Chlorine replacing oxygen (Cl_{O}) (site 1 of 2) in sodium calcium tantalum oxide (Na3Ca2TaO6) (Fddd, #70) (1 out of 12) was studied in PBEsol (remark: doubtful: the moment doesn't fit the electron count, so bands are partly filled on this k-mesh), where its net spin moment of the cell equals 0.849 μB and its largest spin moment on one atom equals 0.254 μB.